DFT results

Li2SrCaBr6 in R3 was studied in r²SCAN+rVV10, where its in-plane electron effective mass m*_ab equals 0.36 m_0 and its electron effective mass along the c axis equals 0.39 m_0. Within DFT-r2SCAN, FeNiB₂ in Amm2, no. 38 is found to have a density of electronic states at ε_F of 0.28 per eV per atom. Within DFT-r2SCAN, La₂Mn₃RhP₄ in P4̄m2, no. 115 is found to have a 11 component of the elastic stiffness tensor in Voigt notation of 165 GPa, a 12 component of the elastic stiffness tensor in Voigt notation of 47.5 GPa, a 13 component of the elastic stiffness tensor in Voigt notation of 64.3 GPa, a 33 component of the elastic stiffness tensor in Voigt notation of 74.8 GPa, a 44 component of the elastic stiffness tensor in Voigt notation of 31.2 GPa and a 66 component of the elastic stiffness tensor in Voigt notation of 45.7 GPa. Sr₅Ga₅Bi in P6̄m2, no. 187 was studied in DFT-r2SCAN, where its quasi-static Q_LSPR (−ε_1/ε_2) at 633 nm equals 0.08, its solar absorptance α_s (opaque) equals 46 %, its daylight transmission at 10 nm thickness equals 25 %, its bandwidth of hyperbolic dispersion equals 0.00 eV and its average imaginary part of the interband relative permittivity (800–2500 nm) equals 25.